Crystal & Symmetry & System & Method & Result \\
\hline
technetium(III) chloride & R-3m, #166 & iodine at the chlorine position (site 2 of 3), 1/18 substitution & hybrid DFT (HSE06) & calculated maximum gap around the Fermi energy 1.244 eV; calculated electronic gap between occupied and empty levels 1.244 eV \\
(0 0 1)-oriented BNi2Pd surface & Cmcm, #63 & film thickness 6.6 Å & DFT (r2SCAN) & surface energy σ 2.18 J/m2 \\